When AlGeS3 (R-3) is calculated with HSE06, the calculated least direct gap is 3.12 eV. We ran r²SCAN on In2S2Br (C2/m, monoclinic) and found that its hole mass in the heaviest direction is 12.39 mₑ, its holes' distance to the next band at their edge is 0.10 eV, its electrons' least distance to the next band, among the states near their edge is 0.65 eV, its holes' least distance to the next band, among the states near their edge is 0.02 eV and its mean hole mass within the layers in r2SCAN is 1.60 mₑ. We ran anisotropic Eliashberg theory in r2SCAN on NaPd2H2 (I4/mmm) and found that its superconducting temperature by anisotropic Eliashberg theory in r2SCAN is 19.3 K. We ran r²SCAN on SrLuPd (P-62m, hexagonal) and found that its formation energy is -0.44 eV per atom. When ScSI (Pmmn, orthorhombic) is calculated with r2SCAN+D4, the electron effective mass is 1.95 electron masses. When Sc6TlPbC2 (Fm-3m, cubic) is calculated with isotropic Eliashberg theory in r2SCAN, the superconducting temperature by isotropic Eliashberg theory in r2SCAN is 0.0 K. We ran Boltzmann equation in PET-MAD, on a structure that the potential relaxed and DFT didn't on perovskite BiInO3 (Pna21, orthorhombic) (temperature: 300) and found that its mean lattice thermal conductivity at 300 K by the Boltzmann equation in a learned potential is 3.56 W/(m K), its lattice thermal conductivity in its best direction at 300 K by the Boltzmann equation in a learned potential is 3.88 W/(m K), its lattice thermal conductivity in its worst direction at 300 K by the Boltzmann equation in a learned potential is 3.28 W/(m K), its ratio of the best direction's lattice thermal conductivity to the worst's at 300 K by the Boltzmann equation in a learned potential is 1.18, its mean lattice thermal conductivity with one isotope of each element at 300 K by the Boltzmann equation in a learned potential is 3.56 W/(m K) and its mean width of the phonons, as a share of their frequency, at 300 K by the Boltzmann equation in a learned potential is 3.7 %. When K3RhGe (P4/nmm, tetragonal) is calculated with r²SCAN, the formation energy is -0.27 eV per atom. We ran r2SCAN+rVV10 on TbOBr (P4/nmm, tetragonal) (remark: 4f moments left out) and found that its magnetic moment is 0.00 μB per atom. When HfTiC2 (R-3m, rhombohedral) is calculated with PBEsol, fully quasi-harmonic, the mean linear thermal expansion at 300 K in the full quasi-harmonic approximation by PBEsol is 6.0 10⁻⁶/K. Measurements on Zn2GeO4 (R-3) find a density of 4.823 g/cm³. When Zn2GeO4 (P4122) is calculated with r²SCAN, the density is 6.11 g/cm³, the energy above competing phases is -29 meV/atom and the cohesive energy is 4.35 eV/atom. When KInZrBr6 (R3, rhombohedral) is calculated with an independent-particle absorption spectrum (r2SCAN+rVV10, shifted to HSE06's gap), the birefringence at 589 nm is 0.073, the refractive index at 589 nm is 2.20 and the calculated height of the onset of absorption above the band gap is 0.18 eV.